r²SCAN gives Cd3RbCs4F12 [#229] a nearest neighbours (Cd–F) of 2.06 Å, a nearest neighbours (Rb–F) of 2.54 Å and a nearest neighbours (Cs–F) of 3.26 Å.
r²SCAN gives CuSrTeF [#129] an electrons per atom (filled shells, Cu 3d) of 9.9, a band centre from the valence band top (filled shells, Cu 3d) of -2.32 eV, an electrons per atom (filled shells, Te 5s) of 1.8, a band centre from the valence band top (filled shells, Te 5s) of -11.71 eV, an electrons per atom (filled shells, Te 5p) of 5.1 and a band centre from the valence band top (filled shells, Te 5p) of -3.23 eV.
r²SCAN gives Al6YLa5 [#71] an interband ε2 (3 eV) of 13 and an interband ε2 (5 eV) of 4.8.
r²SCAN predicts that La4Ge2Te [I-42d] has an electrons per atom (filled shells, Ge 4p) of 3.0, a band centre from the Fermi level (filled shells, Ge 4p) of -1.64 eV, an electrons per atom (filled shells, Te 5s) of 1.6, a band centre from the Fermi level (filled shells, Te 5s) of -12.08 eV, an electrons per atom (filled shells, Te 5p) of 4.3 and a band centre from the Fermi level (filled shells, Te 5p) of -3.98 eV.
r2SCAN + spin-orbit coupling gives MgCoBO4 [Pnma] a valence spin splitting of 0.00 meV, a valence spin splitting coefficient α of 0.00 eV Å, a conduction spin splitting of 0.00 meV and a conduction spin splitting coefficient α of 0.00 eV Å.
r²SCAN gives EuSiTeO6 [#149] a sizes of spin moments (with spin-orbit coupling, Eu) of 6.60 μB.
r2SCAN+rVV10 gives Cs2PoI6 [#225] an electrons per atom (filled shells, Cs 5p) of 6.0, a band centre from the valence band top (filled shells, Cs 5p) of -7.41 eV, an electrons per atom (filled shells, Po 6p) of 3.1, an electrons per atom (filled shells, I 5p) of 5.4 and a band centre from the valence band top (filled shells, I 5p) of -1.19 eV.
r²SCAN predicts that Hf4Rh7Si6 [Im-3m] has a field gradient Vzz (Hf) of 43.3 ×10²¹ V/m², a field gradient's asymmetry (Hf) of 0.00, a quadrupole coupling size (Hf) of 3526 MHz, a highest NQR line (Hf) of 756 MHz, a field gradient Vzz (Si) of 1.27 ×10²¹ V/m² and a field gradient's asymmetry (Si) of 0.00.